Computed values

Rb4Au7Sn2 [R-3m, No. 166] by PBE → mass density 7.88 g cm⁻³, decomposition energy ΔEd (compound minus competing phases) -62 meV/atom, cohesive energy Ec 2.72 eV atom⁻¹, density of states at the Fermi energy 0.29 per eV per atom